Relaxed structures from a DFT study of Zr on Al's site in GaAl3P4 (P-43m)

They can include metastable forms and reference structures, such as a clean host or a free molecule. Learned potentials proposed many of the starting structures, and made any amorphous part.

A periodic cell (Al17Ga6P24Zr, charge +1), relaxed in r2SCAN with forces of up to 0.13 eV/Å left:
48
Lattice="-5.4726 -5.4726 5.4726 -5.4726 5.4726 5.4726 -5.4726 0 -10.9453" pbc="T T T"
P -6.904 1.276 -6.766
Al -8.186 -2.722 -5.494
Al -8.238 2.749 -5.45
Ga -5.435 -0.048 -5.424
P -9.525 -4.187 -4.172
P -6.843 -1.388 -4.082
P -9.581 1.371 -4.095
P -4.096 1.365 -4.097
Zr -10.951 -2.715 -2.727
Al -5.466 -2.739 -2.713
Al -8.168 0.039 -2.749
Al -2.736 -0.013 -2.737
Al -10.947 2.739 -2.736
P -4.101 -1.369 -1.363
P -12.314 1.373 -1.377
P -6.819 1.381 -1.364
P -9.574 4.091 -1.367
P -9.499 -1.277 -1.279
Al -8.172 -2.755 0.034
Ga -5.469 -0.007 -0.003
Al -8.202 2.732 -0.002
Ga -10.973 0.052 0.05
P -12.306 -1.384 1.367
P -6.833 -1.358 1.38
P -9.567 1.388 1.387
P -4.107 1.364 1.366
P -6.845 4.104 1.361
Al -10.933 -2.737 2.735
Al -5.486 -2.738 2.737
Al -8.21 -0.002 2.736
Al -2.767 -0.035 2.713
Al -5.483 2.734 2.713
Al -13.655 -0.033 2.759
P -6.852 -4.107 4.096
P -9.587 -1.358 4.091
P -4.117 -1.386 4.107
P -12.314 1.364 4.106
P -6.853 1.387 4.085
P -4.106 4.085 4.082
Al -8.248 -2.755 5.437
Ga -5.448 0.05 5.423
Ga -5.512 5.427 5.426
Ga -10.952 -0.006 5.474
Al -8.217 2.731 5.473
P -6.918 -1.282 6.751
P -9.6 1.38 6.836
P -6.846 4.09 6.839
Al -8.25 0.037 8.219

A periodic cell (Al17Ga6P24Zr, charge -1, atomic moments summing to 1.1 μB), relaxed in r2SCAN with forces of up to 0.14 eV/Å left:
48
Lattice="-5.4726 -5.4726 5.4726 -5.4726 5.4726 5.4726 -5.4726 0 -10.9453" pbc="T T T"
P -6.95 1.248 -6.734
Al -8.188 -2.754 -5.496
Ga -5.491 -0.05 -5.434
Al -8.238 2.721 -5.448
P -9.488 -4.189 -4.195
P -6.858 -1.405 -4.064
P -9.597 1.368 -4.085
P -4.095 1.354 -4.107
P -12.307 4.105 -4.108
Zr -10.956 -2.729 -2.713
Al -5.489 -2.74 -2.695
Al -8.186 0.031 -2.727
Al -2.742 -0.011 -2.737
Al -10.95 2.734 -2.736
P -4.105 -1.373 -1.357
P -12.302 1.367 -1.388
P -6.811 1.395 -1.366
P -9.582 4.103 -1.371
P -6.856 -4.116 -1.347
P -9.47 -1.261 -1.258
Al -8.183 -2.725 0.038
Ga -10.931 0.047 0.028
Ga -5.473 -0.005 0.005
Al -8.212 2.741 -0.01
P -12.304 -1.381 1.349
P -6.826 -1.364 1.406
P -9.573 1.415 1.408
P -4.092 1.363 1.351
P -6.843 4.099 1.362
Al -10.939 -2.735 2.705
Al -13.666 -0.027 2.721
Al -8.21 0.015 2.737
Al -2.761 -0.037 2.741
Al -5.458 2.738 2.705
Al -5.488 -2.742 2.763
P -6.859 -4.124 4.1
P -9.594 -1.367 4.068
P -4.118 -1.391 4.112
P -6.84 1.404 4.072
Al -8.229 -2.727 5.432
Ga -5.479 0.024 5.441
Ga -5.447 5.439 5.437
Ga -10.947 -0.008 5.467
Al -8.202 2.74 5.478
P -6.946 -1.27 6.737
P -9.614 1.401 6.83
Al -8.232 0.037 8.181
P -9.553 -1.393 9.54

A periodic cell (Al17Ga6P24Zr, charge -3), relaxed in r2SCAN with forces of up to 0.10 eV/Å left:
48
Lattice="-5.4726 -5.4726 5.4726 -5.4726 5.4726 5.4726 -5.4726 0 -10.9453" pbc="T T T"
P -7.007 1.175 -6.655
Al -8.182 -2.751 -5.482
Al -8.233 2.771 -5.457
Ga -5.449 -0.095 -5.419
P -9.554 -4.089 -4.145
P -9.587 1.376 -4.088
P -4.115 1.366 -4.096
P -6.847 -1.426 -4.047
Al -13.651 -0.007 -2.761
Al -5.468 -2.748 -2.678
Al -8.208 -0.001 -2.743
Al -2.734 0.011 -2.738
Al -10.95 2.73 -2.738
Zr -11.112 -2.783 -2.626
P -4.092 -1.356 -1.36
P -12.3 1.361 -1.38
P -6.833 1.384 -1.376
P -9.56 4.089 -1.38
P -6.862 -4.107 -1.343
P -9.511 -1.318 -1.301
Al -8.194 -2.734 0.033
Ga -16.379 -0.009 -0.034
Ga -10.916 0.028 0.018
Ga -5.468 0.015 -0.003
Al -8.198 2.739 -0.001
P -12.323 -1.358 1.361
P -6.835 -1.351 1.39
P -9.573 1.423 1.407
P -4.081 1.366 1.361
P -6.838 4.124 1.36
Al -10.954 -2.72 2.722
Al -5.486 -2.748 2.725
Al -2.756 -0.067 2.714
Al -13.695 0.017 2.714
Al -8.204 0.038 2.731
Al -5.464 2.745 2.698
P -6.854 -4.102 4.089
P -4.105 -1.423 4.094
P -9.589 -1.346 4.072
P -6.828 1.405 4.066
Al -8.226 -2.737 5.422
Ga -5.439 0.015 5.419
Ga -10.934 0.024 5.469
Al -8.187 2.743 5.462
P -6.9 -1.286 6.707
P -9.568 1.392 6.834
P -6.826 4.105 6.827
P -9.55 -1.388 9.525

A periodic cell (Al17Ga6P24Zr, charge -3, atomic moments summing to 1 μB), relaxed in r2SCAN with forces of up to 0.18 eV/Å left:
48
Lattice="-5.4726 -5.4726 5.4726 -5.4726 5.4726 5.4726 -5.4726 0 -10.9453" pbc="T T T"
P -6.99 1.231 -6.705
Al -8.185 -2.741 -5.487
Ga -5.49 -0.067 -5.435
Al -8.249 2.732 -5.45
P -9.471 -4.192 -4.196
P -9.612 1.372 -4.078
P -4.104 1.36 -4.122
P -6.861 -1.404 -4.046
Zr -10.981 -2.785 -2.701
Al -5.475 -2.743 -2.691
Al -8.2 0.032 -2.724
Al -2.74 0.012 -2.746
Al -10.955 2.742 -2.73
P -6.86 -4.112 -1.354
P -4.097 -1.357 -1.365
P -12.3 1.372 -1.38
P -6.81 1.403 -1.38
P -9.569 4.105 -1.374
P -9.473 -1.282 -1.292
Al -8.184 -2.717 0.03
Ga -10.915 0.02 0.011
Ga -5.467 0.024 0.001
Al -8.204 2.739 -0.01
P -12.293 -1.394 1.34
P -1.378 -1.371 1.37
P -6.822 -1.349 1.395
P -9.573 1.413 1.398
P -4.081 1.367 1.363
P -6.846 4.114 1.358
Al -10.927 -2.73 2.712
Al -13.651 -0.039 2.711
Al -8.2 0.037 2.731
Al -2.772 -0.049 2.745
Al -5.466 2.734 2.702
Al -5.495 -2.747 2.752
P -6.861 -4.115 4.105
P -4.126 -1.407 4.115
P -9.589 -1.345 4.06
P -6.831 1.401 4.076
P -4.088 4.08 4.065
Al -8.232 -2.716 5.433
Ga -5.457 5.439 5.445
Ga -10.939 0.015 5.465
Ga -5.485 0.003 5.464
Al -8.202 2.735 5.47
P -6.946 -1.291 6.757
P -9.599 1.403 6.839
Al -8.216 0.03 8.192

A periodic cell (Al17Ga6P24Zr, charge -2, atomic moments summing to 0.8 μB), relaxed in r2SCAN with forces of up to 0.17 eV/Å left:
48
Lattice="-5.4726 -5.4726 5.4726 -5.4726 5.4726 5.4726 -5.4726 0 -10.9453" pbc="T T T"
P -6.968 1.25 -6.742
Al -8.167 -2.756 -5.509
Ga -5.488 -0.051 -5.454
Al -8.245 2.721 -5.453
Ga -10.914 5.439 -5.498
P -9.463 -4.181 -4.202
P -6.85 -1.407 -4.074
P -9.596 1.359 -4.084
P -4.091 1.35 -4.119
Zr -10.958 -2.742 -2.72
Al -5.483 -2.749 -2.702
Al -8.174 0.028 -2.736
Al -2.736 -0.005 -2.742
Al -10.945 2.737 -2.748
P -4.099 -1.374 -1.367
P -12.284 1.357 -1.404
P -6.804 1.397 -1.373
P -9.571 4.099 -1.381
P -9.45 -1.272 -1.278
Al -8.174 -2.731 0.035
Ga -10.922 0.023 0.012
Ga -5.471 -0.005 -0.002
Al -8.204 2.739 -0.015
P -12.3 -1.394 1.339
P -4.088 1.359 1.347
P -6.826 -1.36 1.403
P -9.57 1.409 1.393
P -6.84 4.1 1.361
Al -10.931 -2.741 2.699
Al -13.656 -0.037 2.711
Al -8.21 0.019 2.733
Al -2.769 -0.048 2.739
Al -5.455 2.731 2.703
Al -5.492 -2.744 2.757
P -6.855 -4.126 4.104
P -9.596 -1.366 4.058
P -4.117 -1.406 4.115
P -12.329 1.351 4.118
P -6.835 1.395 4.072
Al -8.234 -2.733 5.422
Ga -5.477 0.007 5.449
Ga -10.942 -0.006 5.463
Al -8.203 2.732 5.473
P -6.957 -1.283 6.739
P -9.615 1.403 6.831
P -6.844 4.104 6.833
Al -8.229 0.035 8.178
P -9.551 -1.392 9.535

A periodic cell (Al17Ga6P24Zr, charge -2, atomic moments summing to 1.3 μB), relaxed in r2SCAN with forces of up to 0.16 eV/Å left:
48
Lattice="-5.4726 -5.4726 5.4726 -5.4726 5.4726 5.4726 -5.4726 0 -10.9453" pbc="T T T"
P -6.968 1.235 -6.709
Al -8.192 -2.741 -5.488
Al -8.243 2.728 -5.452
Ga -5.495 -0.072 -5.431
P -9.478 -4.207 -4.208
P -9.608 1.373 -4.08
P -4.106 1.355 -4.12
P -6.864 -1.407 -4.044
Zr -10.961 -2.773 -2.706
Al -5.48 -2.74 -2.685
Al -8.203 0.028 -2.722
Al -2.741 0.011 -2.745
Al -10.956 2.743 -2.733
P -6.868 -4.112 -1.355
P -4.103 -1.353 -1.361
P -12.301 1.371 -1.38
P -6.812 1.402 -1.379
P -9.574 4.098 -1.367
P -9.48 -1.268 -1.273
Al -8.188 -2.717 0.035
Ga -10.923 0.033 0.024
Ga -5.469 0.028 0.004
Al -8.205 2.736 -0.004
P -12.293 -1.39 1.345
P -6.822 -1.35 1.395
P -9.579 1.418 1.405
P -4.076 1.368 1.363
P -6.843 4.115 1.357
Al -10.926 -2.732 2.712
Al -13.662 -0.042 2.712
Al -8.204 0.035 2.73
Al -2.762 -0.045 2.747
Al -5.465 2.734 2.697
Al -5.492 -2.745 2.753
P -6.854 -4.119 4.106
P -4.126 -1.398 4.113
P -9.586 -1.348 4.065
P -6.831 1.405 4.071
P -4.085 4.074 4.06
Al -8.224 -2.715 5.436
Ga -5.456 5.426 5.435
Ga -10.945 0.015 5.461
Ga -5.485 0.019 5.453
Al -8.21 2.731 5.465
P -6.928 -1.286 6.751
P -9.6 1.397 6.838
P -6.851 4.096 6.834
Al -8.214 0.025 8.188

A periodic cell (Al17Ga6P24Zr, atomic moments summing to 0.6 μB), relaxed in r2SCAN with forces of up to 0.15 eV/Å left:
48
Lattice="-5.4726 -5.4726 5.4726 -5.4726 5.4726 5.4726 -5.4726 0 -10.9453" pbc="T T T"
P -6.913 1.242 -6.745
Al -8.198 -2.738 -5.482
Al -8.224 2.732 -5.462
Ga -5.471 -0.066 -5.42
P -9.512 -4.227 -4.198
P -6.861 -1.4 -4.057
P -9.581 1.376 -4.097
P -4.102 1.357 -4.102
Zr -10.946 -2.727 -2.732
Al -5.482 -2.737 -2.696
Al -8.181 0.042 -2.728
Al -2.738 -0.005 -2.737
Al -10.948 2.736 -2.737
P -6.856 -4.115 -1.357
P -4.105 -1.364 -1.363
P -12.314 1.378 -1.374
P -6.815 1.391 -1.36
P -9.575 4.085 -1.363
P -9.497 -1.25 -1.26
Al -8.193 -2.74 0.029
Ga -5.471 -0.006 0.001
Al -8.205 2.737 0.004
Ga -10.951 0.059 0.052
P -12.301 -1.384 1.36
P -6.838 -1.359 1.387
P -9.575 1.41 1.407
P -4.093 1.358 1.358
P -6.841 4.109 1.363
Al -10.934 -2.735 2.725
Al -5.488 -2.735 2.747
Al -13.662 -0.04 2.743
Al -8.21 0.012 2.736
Al -2.761 -0.041 2.729
Al -5.466 2.736 2.697
P -6.848 -4.115 4.101
P -9.582 -1.361 4.084
P -4.121 -1.386 4.112
P -6.846 1.409 4.066
P -4.085 4.073 4.057
Al -8.227 -2.74 5.445
Ga -5.47 0.057 5.419
Ga -5.478 5.409 5.418
Ga -10.948 -0.006 5.47
Al -8.215 2.736 5.469
P -6.921 -1.253 6.735
P -9.605 1.391 6.833
P -6.845 4.088 6.835
Al -8.238 0.042 8.2

A periodic cell (Al35Ga12P48Zr, charge +1), relaxed in r2SCAN:
96
Lattice="5.4726 10.9453 5.4726 5.4726 5.4726 -10.9453 -5.4726 10.9453 -5.4726" pbc="T T T"
P 1.371 15.045 -12.314
Al 2.743 13.684 -10.939
Ga 0.028 16.374 -10.896
Al 2.77 19.143 -10.91
P 4.044 9.655 -9.647
P 1.363 12.323 -9.583
P -1.375 15.036 -9.563
P 4.105 15.054 -9.576
P 1.373 17.791 -9.566
P 4.113 20.528 -9.566
Zr 5.482 8.183 -8.203
Al 2.706 10.98 -8.19
Al 0.009 13.686 -8.207
Al 5.473 13.69 -8.209
Al 2.743 16.415 -8.2
Al 5.473 19.151 -8.208
Al 2.737 21.885 -8.198
Al 5.473 24.619 -8.21
P -1.36 12.314 -6.862
P 6.833 20.525 -6.85
P 1.364 9.582 -6.842
P 6.907 9.669 -6.761
P 4.097 12.33 -6.841
P 1.368 15.054 -6.841
P 6.84 15.052 -6.842
P 4.102 17.793 -6.843
P 1.367 20.521 -6.84
P 4.1 23.266 -6.842
P 4.014 6.756 -6.749
Ga -0.002 10.954 -5.471
Al -2.695 13.706 -5.514
Al 2.732 13.694 -5.465
Al 8.202 13.681 -5.477
Ga 0.005 16.426 -5.477
Ga 5.466 16.417 -5.476
Al 8.177 19.141 -5.503
Al 2.736 19.154 -5.473
Ga 5.468 21.89 -5.475
Al 2.695 8.234 -5.43
Ga 5.443 11.003 -5.42
P -4.017 12.226 -4.199
P 1.354 6.841 -4.091
P -1.354 9.566 -4.112
P 4.101 9.582 -4.095
P 1.371 12.317 -4.105
P 6.849 12.333 -4.079
P 9.575 15.045 -4.105
P -1.364 15.053 -4.107
P 4.104 15.054 -4.101
P 1.374 17.785 -4.107
P 6.836 17.791 -4.103
P 4.105 20.522 -4.107
Al 8.166 16.379 -2.754
Al -2.699 16.455 -2.754
Al 0.005 19.152 -2.753
Al 2.74 5.479 -2.739
Al 0.003 8.216 -2.732
Al 5.472 8.211 -2.727
Al -2.694 10.908 -2.718
Al 2.729 10.949 -2.727
Al 0.007 13.684 -2.738
Al 5.456 13.684 -2.725
Al 2.734 16.416 -2.736
Al 5.465 19.156 -2.736
Al 2.737 21.89 -2.746
P 1.368 4.107 -1.378
P 4.098 6.846 -1.371
P -1.382 6.853 -1.385
P 1.365 9.581 -1.366
P -1.367 12.322 -1.371
P 4.096 12.314 -1.367
P 1.367 15.05 -1.37
P 6.825 15.041 -1.36
P -1.357 17.804 -1.368
P 4.101 17.789 -1.375
P 1.376 20.508 -1.387
Ga 0.029 5.523 -0.046
Al 2.742 8.221 -0.002
Ga 0.004 10.949 0.005
Ga 5.472 10.947 -0.003
Al 2.733 13.682 -0.001
Al 8.205 13.677 0.001
Ga 0.004 16.417 -0.002
Ga 5.464 16.422 0.001
Al 2.738 19.149 -0.002
P 1.375 6.853 1.369
P 4.107 9.581 1.367
P 1.369 12.32 1.37
P 6.841 12.315 1.37
P 4.101 15.049 1.367
P 1.37 17.791 1.367
Al 2.73 10.94 2.727
Al 5.472 13.683 2.726
Al 2.732 16.411 2.727
P 4.097 12.319 4.091
Ga 5.443 10.899 5.419

A periodic cell (Al35Ga12P48Zr, atomic moments summing to 0.6 μB), relaxed in r2SCAN:
96
Lattice="5.4726 10.9453 5.4726 5.4726 5.4726 -10.9453 -5.4726 10.9453 -5.4726" pbc="T T T"
Al 0.002 13.679 -13.682
P 1.37 15.047 -12.313
P 4.091 17.792 -12.32
Al 2.739 13.683 -10.948
Ga 0.001 16.366 -10.89
Ga 5.466 16.422 -10.947
Al 2.753 19.156 -10.92
P 4.038 9.674 -9.672
P 1.364 12.324 -9.583
P 4.102 15.05 -9.577
P 1.372 17.786 -9.567
P 6.838 17.786 -9.575
P 4.111 20.526 -9.564
P -1.38 15.017 -9.541
Al 0.006 8.205 -8.21
Zr 5.468 8.197 -8.206
Al 2.718 10.968 -8.206
Al 0.004 13.669 -8.201
Al 5.471 13.682 -8.209
Al 2.737 16.413 -8.203
Al 5.472 19.152 -8.21
Al 2.736 21.889 -8.199
P -1.357 12.301 -6.86
P 6.836 20.521 -6.857
P 1.376 9.572 -6.844
P 4.098 12.322 -6.838
P 1.366 15.044 -6.843
P 6.839 15.049 -6.843
P 4.106 17.786 -6.844
P 1.366 20.518 -6.841
P 4.106 23.261 -6.841
P 4.031 6.738 -6.733
P 6.904 9.68 -6.747
Ga 0 5.477 -5.466
Ga 0.002 10.942 -5.475
Al -2.712 13.677 -5.504
Al 2.734 13.685 -5.469
Al 8.206 13.684 -5.47
Ga -0.004 16.412 -5.479
Ga 5.476 16.418 -5.468
Al 2.737 19.148 -5.477
Al 8.193 19.15 -5.499
Ga 5.476 21.885 -5.475
Al 2.736 24.617 -5.466
Al 2.713 8.209 -5.441
Ga 5.468 10.996 -5.417
P -4.037 12.215 -4.209
P 1.358 6.841 -4.082
P -1.359 9.565 -4.117
P 4.098 9.58 -4.095
P 1.368 12.314 -4.103
P 6.849 12.348 -4.065
P -1.378 15.045 -4.106
P 4.104 15.049 -4.1
P 9.578 15.044 -4.108
P 1.37 17.775 -4.116
P 6.853 17.787 -4.1
P 4.11 20.512 -4.11
Al 0.005 19.141 -2.761
Al 2.735 5.467 -2.733
Al -0.002 8.219 -2.741
Al 5.469 8.206 -2.734
Al -2.716 10.917 -2.741
Al 2.729 10.943 -2.731
Al -0.005 13.679 -2.74
Al 5.462 13.69 -2.716
Al -2.716 16.442 -2.739
Al 2.734 16.413 -2.738
Al 8.189 16.384 -2.735
Al 2.743 21.879 -2.749
P 1.369 4.102 -1.375
P 4.096 6.843 -1.371
P -1.381 6.867 -1.4
P 1.361 9.58 -1.369
P 4.093 12.315 -1.368
P 1.365 15.045 -1.373
P 6.83 15.039 -1.352
P -1.36 17.805 -1.372
P 4.105 17.784 -1.376
P 1.383 20.484 -1.411
Ga 0.007 5.518 -0.052
Ga 0.002 21.835 -0.057
Al 2.733 8.213 -0.004
Ga 5.47 10.945 -0.002
Al 2.731 13.679 0.002
Ga -0.001 16.417 -0.003
Al 2.74 19.144 -0.007
P 1.37 6.849 1.365
P 4.103 9.573 1.362
P 6.841 12.309 1.37
P 4.105 15.045 1.367
P 1.369 17.787 1.366
Al 2.734 10.937 2.73
Al 5.473 13.676 2.733
Al 2.736 16.413 2.727
P 4.099 12.309 4.091

A periodic cell (Al17Ga6P24Zr, charge +1), relaxed in HSE06:
48
Lattice="-5.4726 -5.4726 5.4726 -5.4726 5.4726 5.4726 -5.4726 0 -10.9453" pbc="T T T"
P -6.904 1.276 -6.766
Al -8.186 -2.722 -5.494
Al -8.238 2.749 -5.45
Ga -5.435 -0.048 -5.424
P -9.525 -4.187 -4.172
P -6.843 -1.388 -4.082
P -9.581 1.371 -4.095
P -4.096 1.365 -4.097
Zr -10.951 -2.715 -2.727
Al -5.466 -2.739 -2.713
Al -8.168 0.039 -2.749
Al -2.736 -0.013 -2.737
Al -10.947 2.739 -2.736
P -4.101 -1.369 -1.363
P -12.314 1.373 -1.377
P -6.819 1.381 -1.364
P -9.574 4.091 -1.367
P -9.499 -1.277 -1.279
Al -8.172 -2.755 0.034
Ga -5.469 -0.007 -0.003
Al -8.202 2.732 -0.002
Ga -10.973 0.052 0.05
P -12.306 -1.384 1.367
P -6.833 -1.358 1.38
P -9.567 1.388 1.387
P -4.107 1.364 1.366
P -6.845 4.104 1.361
Al -10.933 -2.737 2.735
Al -5.486 -2.738 2.737
Al -8.21 -0.002 2.736
Al -2.767 -0.035 2.713
Al -5.483 2.734 2.713
Al -13.655 -0.033 2.759
P -6.852 -4.107 4.096
P -9.587 -1.358 4.091
P -4.117 -1.386 4.107
P -12.314 1.364 4.106
P -6.853 1.387 4.085
P -4.106 4.085 4.082
Al -8.248 -2.755 5.437
Ga -5.448 0.05 5.423
Ga -5.512 5.427 5.426
Ga -10.952 -0.006 5.474
Al -8.217 2.731 5.473
P -6.918 -1.282 6.751
P -9.6 1.38 6.836
P -6.846 4.09 6.839
Al -8.25 0.037 8.219

A periodic cell (Al17Ga6P24Zr, charge -1, net moment 2 μB), relaxed in HSE06:
48
Lattice="-5.4726 -5.4726 5.4726 -5.4726 5.4726 5.4726 -5.4726 0 -10.9453" pbc="T T T"
P -6.93 1.261 -6.749
Al -8.194 -2.764 -5.486
Al -8.23 2.709 -5.458
Ga -5.496 -0.048 -5.439
P -9.497 -4.202 -4.189
P -6.863 -1.404 -4.061
P -9.594 1.369 -4.085
P -4.097 1.354 -4.107
P -12.313 4.099 -4.102
Zr -10.95 -2.723 -2.728
Al -5.487 -2.736 -2.698
Al -8.187 0.033 -2.718
Al -2.738 -0.004 -2.737
Al -10.948 2.733 -2.735
P -6.861 -4.113 -1.361
P -4.105 -1.366 -1.359
P -12.302 1.368 -1.387
P -6.812 1.401 -1.367
P -9.578 4.098 -1.372
P -9.475 -1.268 -1.267
Al -8.191 -2.723 0.031
Ga -10.931 0.034 0.027
Ga -5.47 0.005 0.006
Al -8.213 2.743 -0.006
P -12.299 -1.395 1.351
P -6.83 -1.359 1.399
P -9.578 1.411 1.403
P -4.086 1.36 1.363
P -6.843 4.107 1.359
Al -10.931 -2.735 2.712
Al -13.664 -0.036 2.714
Al -8.21 0.019 2.736
Al -5.461 2.738 2.699
Al -5.492 -2.737 2.759
Al -2.757 -0.038 2.757
P -6.853 -4.118 4.106
P -9.59 -1.36 4.073
P -4.124 -1.398 4.119
P -6.842 1.41 4.07
P -4.085 4.07 4.063
Al -8.229 -2.723 5.441
Ga -5.486 0.031 5.443
Ga -5.451 5.429 5.439
Ga -10.95 0.004 5.464
Al -8.207 2.742 5.479
P -6.941 -1.272 6.74
P -9.609 1.4 6.838
Al -8.231 0.031 8.185

A periodic cell (Al17Ga6P24Zr, net moment 1 μB), relaxed in HSE06:
48
Lattice="-5.4726 -5.4726 5.4726 -5.4726 5.4726 5.4726 -5.4726 0 -10.9453" pbc="T T T"
P -6.902 1.246 -6.761
Al -8.204 -2.748 -5.474
Al -8.218 2.724 -5.47
Ga -5.475 -0.061 -5.419
P -9.524 -4.224 -4.18
P -6.862 -1.406 -4.057
P -9.578 1.379 -4.098
P -4.103 1.36 -4.098
Zr -10.947 -2.719 -2.73
Al -5.479 -2.74 -2.7
Al -8.183 0.04 -2.729
Al -2.737 -0.004 -2.736
Al -10.947 2.735 -2.736
P -6.859 -4.109 -1.363
P -4.105 -1.365 -1.364
P -12.316 1.381 -1.375
P -6.822 1.392 -1.359
P -9.58 4.093 -1.367
P -9.502 -1.253 -1.266
Al -8.197 -2.738 0.027
Ga -5.467 0.002 0.001
Al -8.209 2.743 0.001
Ga -10.956 0.054 0.051
P -12.298 -1.399 1.363
P -6.843 -1.356 1.38
P -9.573 1.406 1.4
P -4.091 1.365 1.364
P -6.842 4.109 1.363
Al -10.929 -2.736 2.735
Al -5.492 -2.734 2.738
Al -13.657 -0.042 2.738
Al -8.211 0.013 2.737
Al -2.767 -0.042 2.735
Al -5.472 2.734 2.701
P -6.845 -4.112 4.098
P -9.579 -1.357 4.092
P -4.122 -1.4 4.112
P -6.849 1.407 4.074
P -4.087 4.067 4.058
Al -8.224 -2.739 5.446
Ga -5.466 0.052 5.421
Ga -5.475 5.412 5.419
Ga -10.952 0.002 5.47
Al -8.213 2.743 5.474
P -6.916 -1.257 6.74
P -9.599 1.391 6.835
P -6.843 4.093 6.842
Al -8.237 0.038 8.201

A periodic cell (Al17Ga6P24Zr, charge -3), relaxed in HSE06 with forces of up to 0.12 eV/Å left:
48
Lattice="-5.4726 -5.4726 5.4726 -5.4726 5.4726 5.4726 -5.4726 0 -10.9453" pbc="T T T"
P -6.99 1.176 -6.659
Al -8.2 -2.748 -5.467
Al -8.208 2.781 -5.472
Ga -5.449 -0.105 -5.413
P -9.575 -4.083 -4.134
P -9.572 1.394 -4.105
P -4.111 1.365 -4.101
P -12.296 4.094 -4.119
P -6.857 -1.43 -4.039
Al -13.638 -0.013 -2.754
Al -5.463 -2.747 -2.679
Al -8.224 -0.002 -2.744
Al -2.735 0.018 -2.734
Al -10.945 2.726 -2.737
Zr -11.136 -2.773 -2.628
P -6.866 -4.11 -1.362
P -4.091 -1.351 -1.353
P -12.307 1.373 -1.372
P -6.844 1.381 -1.377
P -9.554 4.089 -1.381
P -9.522 -1.329 -1.315
Al -8.198 -2.735 0.019
Ga -16.372 -0.02 -0.027
Ga -10.923 0.018 0.008
Ga -5.469 0.027 -0.001
Al -8.204 2.734 0.006
P -12.309 -1.366 1.372
P -6.842 -1.344 1.383
P -9.582 1.408 1.404
P -4.075 1.363 1.367
P -6.843 4.135 1.354
Al -10.946 -2.731 2.732
Al -5.492 -2.742 2.724
Al -2.745 -0.066 2.716
Al -13.702 0.015 2.701
Al -8.201 0.045 2.737
Al -5.469 2.744 2.685
P -6.839 -4.109 4.097
P -4.108 -1.419 4.094
P -9.589 -1.342 4.077
P -6.821 1.412 4.067
Al -8.22 -2.744 5.426
Ga -5.434 0.025 5.424
Ga -10.936 0.038 5.468
Al -8.192 2.735 5.468
P -6.892 -1.288 6.699
P -9.566 1.386 6.852
P -9.55 -1.398 9.514

A periodic cell (Al17Ga6P24Zr, charge -3), relaxed in HSE06:
48
Lattice="-5.4726 -5.4726 5.4726 -5.4726 5.4726 5.4726 -5.4726 0 -10.9453" pbc="T T T"
P -6.988 1.189 -6.67
Al -8.182 -2.751 -5.482
Al -8.225 2.765 -5.472
Ga -5.459 -0.087 -5.413
P -9.527 -4.117 -4.168
P -9.577 1.377 -4.098
P -4.108 1.365 -4.101
P -12.302 4.107 -4.111
P -6.851 -1.429 -4.045
Zr -11.088 -2.777 -2.661
Al -5.466 -2.749 -2.681
Al -8.213 -0.004 -2.735
Al -2.738 0.007 -2.737
Al -10.944 2.725 -2.741
P -6.857 -4.113 -1.354
P -4.094 -1.357 -1.356
P -12.296 1.361 -1.386
P -6.837 1.384 -1.376
P -9.566 4.095 -1.374
P -9.508 -1.315 -1.291
Al -8.189 -2.733 0.026
Ga -16.386 -0.012 -0.027
Ga -10.926 0.018 0.018
Ga -5.476 0.015 -0.001
Al -8.202 2.74 -0.001
P -12.32 -1.372 1.366
P -6.839 -1.349 1.393
P -9.573 1.412 1.399
P -4.085 1.367 1.36
P -6.84 4.126 1.357
Al -10.948 -2.727 2.728
Al -5.493 -2.742 2.733
Al -13.691 0.006 2.718
Al -8.203 0.038 2.736
Al -2.757 -0.048 2.724
Al -5.467 2.745 2.694
P -6.852 -4.109 4.095
P -4.108 -1.417 4.101
P -9.588 -1.347 4.071
P -6.826 1.411 4.068
Al -8.225 -2.737 5.433
Ga -5.445 0.025 5.425
Ga -10.931 0.024 5.471
Al -8.19 2.741 5.471
P -6.916 -1.272 6.704
P -9.576 1.399 6.842
Al -8.19 -0.001 8.186
P -9.56 -1.388 9.528

A periodic cell (Al17Ga6P24Zr, charge -2, net moment 3 μB), relaxed in HSE06 with forces of up to 0.15 eV/Å left:
48
Lattice="-5.4726 -5.4726 5.4726 -5.4726 5.4726 5.4726 -5.4726 0 -10.9453" pbc="T T T"
P -6.941 1.244 -6.732
Al -8.205 -2.75 -5.475
Al -8.224 2.728 -5.47
Ga -5.492 -0.062 -5.429
P -9.501 -4.206 -4.196
P -6.864 -1.412 -4.051
P -9.584 1.379 -4.088
P -4.095 1.359 -4.112
Zr -10.959 -2.768 -2.713
Al -5.477 -2.738 -2.689
Al -8.208 0.017 -2.719
Al -2.733 0.013 -2.739
Al -10.949 2.736 -2.74
P -6.869 -4.112 -1.369
P -4.096 -1.356 -1.359
P -12.303 1.381 -1.382
P -6.823 1.403 -1.376
P -9.581 4.099 -1.373
P -9.496 -1.281 -1.28
Al -8.192 -2.717 0.024
Ga -10.937 0.021 0.017
Ga -5.471 0.027 0
Al -8.213 2.741 -0.002
P -12.294 -1.403 1.359
P -1.374 -1.367 1.375
P -6.835 -1.346 1.392
P -9.588 1.411 1.396
P -4.082 1.364 1.362
P -6.84 4.119 1.353
Al -10.919 -2.739 2.722
Al -5.497 -2.738 2.746
Al -13.67 -0.041 2.707
Al -8.208 0.043 2.733
Al -5.47 2.732 2.691
Al -2.767 -0.044 2.761
P -4.087 4.068 4.049
P -6.846 -4.11 4.108
P -4.134 -1.404 4.123
P -9.582 -1.347 4.073
P -6.834 1.411 4.076
Al -8.223 -2.716 5.444
Ga -5.454 5.419 5.432
Ga -10.945 0.028 5.461
Ga -5.484 0.024 5.461
Al -8.206 2.737 5.478
P -6.916 -1.291 6.753
P -9.595 1.395 6.85
Al -8.203 0.017 8.188
